MgCrSe₂ [P4/mmm] by r2SCAN meta-GGA → magnetic moment 0.00 μ_B/atom
MgMn₂(PO₄)₂F₂ [P1] by r2SCAN+U → F 2p orbital occupancy per atom 5.7, band center ε_2p − E_VBM of occupied F states -4.28 eV
Cu₂CdGeTeS₃ [Cm] by r2SCAN meta-GGA → ∂E_g/∂p 51.9 meV/GPa, computed hydrostatic deformation potential of the gap (dE_g/dlnV) -3.56 eV, computed direct-gap volume deformation potential a_V -3.56 eV, bulk modulus (K) 68.5 GPa
Gd₃MgPdCd₂Ga₂ [Amm2] by r2SCAN meta-GGA → magnesium electric field gradient (V_zz) -0.35 ×10²¹ V/m², magnesium electric field gradient (EFG) asymmetry parameter 0.04, magnitude of the Mg quadrupole coupling constant 1.69 MHz, highest ν_NQR(Mg) 0.507 MHz, palladium electric field gradient (V_zz) 4.76 ×10²¹ V/m², palladium electric field gradient (EFG) asymmetry parameter 0.84
C14H28Eu2N4O24 [P-1] by r2SCAN+rVV10 → average Bader volume of N 13.1 Å3, average Bader volume of H 2.4 Å3, average Bader volume of Eu 14.3 Å3, average Bader volume of C 7.3 Å3, average Bader volume of O 17.3 Å3
Cu₅Sn₂S₇ [C2] by r2SCAN meta-GGA → average QTAIM charge of Cu 0.57 e, average QTAIM charge of Sn 1.49 e, average QTAIM charge of S -0.83 e
Ba₂In₄GaGe₃ [P4̄m2] by r2SCAN meta-GGA → ε_2 at 0.5 eV excluding the intraband (Drude) term 40, ε_2 at 0.75 eV excluding the intraband (Drude) term 29, ε_2 at 1 eV excluding the intraband (Drude) term 27, ε_2 at 1.25 eV excluding the intraband (Drude) term 23, ε_2 at 1.5 eV excluding the intraband (Drude) term 23, ε_2 at 2 eV excluding the intraband (Drude) term 24
Nb₂Au₂Al [Cmmm] by r2SCAN meta-GGA → interband ε_2 averaged over 800–2500 nm 34